## fergusonite LaNbO4, +0.75% shear strain between [100] and [010]
HSE results
electron effective mass m*: 1.13 m_0

## Mo3SSe5 (Cm), +1.5% biaxial strain in the (001) plane
r2SCAN+D3(BJ) results
remark: doubtful
electron effective mass m*: 0.66 m_0

## BaBiSbB2O7 (R3, No. 146)
SCAN results
electron effective mass m*: 0.62 m_0

## LaYO3 (Imma), +1% biaxial strain in the (100) plane
HSE results
electron effective mass m*: 0.64 m_0

## CuScTe2 (I-42d, No. 122)
r²SCAN results
electron effective mass m*: 1.43 m_0

## CsNa2SbSe4 (I-42m, No. 121), -0.8% uniaxial strain along [100]
r²SCAN results
electron effective mass m*: 0.81 m_0

## ordered SrS0.2Se0.8 (Immm, No. 71)
MGGAC results
remark: doubtful
electron effective mass m*: 0.40 m_0

## BaSr2Zn3O6 (C2)
r²SCAN results
electron effective mass m*: 0.38 m_0

## AuCl3 (P21/c, No. 14)
rev-vdW-DF2 results
electron effective mass m*: 1.77 m_0

## NaLi2Y3S6 (C2/m, No. 12)
GGA-PBEsol results
remark: doubtful
electron effective mass m*: 0.47 m_0

## UCdO4 (R-3m), +1.5% biaxial strain in the (0001) plane
GGA-PBEsol results
electron effective mass m*: 3.82 m_0

## ScAl3C3 (P63/mmc, No. 194)
SCAN+rVV10 results
remark: doubtful: the gap is so narrow that the bands may be inverted
electron effective mass m*: 0.37 m_0

## He (Fm-3m, No. 225), at 4 GPa
mTASK results
electron effective mass m*: 0.81 m_0

## NaAgC2N2 (R-3m, No. 166)
GGA-PBEsol results
electron effective mass m*: 0.56 m_0

## RhC6N6H3 (P-31m, No. 162)
GGA-PBEsol results
electron effective mass m*: 2.02 m_0

## Mg4PbSiO8 (P3m1, No. 156)
r²SCAN results
electron effective mass m*: 0.49 m_0

## Y3Cu3SeS5 (P31m, No. 157)
HISS results
electron effective mass m*: 0.85 m_0

## Li3PSe4 (Pmn21, No. 31)
HSE results
remark: doubtful
electron effective mass m*: 0.65 m_0

## ordered MnClBr0.5I0.5 (R3m, No. 160), -0.5% uniaxial strain along [0001]
rev-vdW-DF2 results
electron effective mass m*: 2.08 m_0

## C5RuSe5 (C2/c, No. 15)
DFT-LDA results
electron effective mass m*: 3.07 m_0

## Ba2Ag2ZnO2Se2 (I4/mmm, No. 139)
LDA+U results
electron effective mass m*: 0.11 m_0

## LiIBr2 (R-3m, No. 166)
SCAN results
electron effective mass m*: 0.39 m_0

## Ga3AlN3P (Pm, No. 6)
r²SCAN results
remark: doubtful: the gap is so narrow that the bands may be inverted
electron effective mass m*: 0.21 m_0

## RbMg4Sb3 (P4/mmm, No. 123), +1% uniaxial strain along [001]
GGA-PBEsol results
electron effective mass m*: 0.36 m_0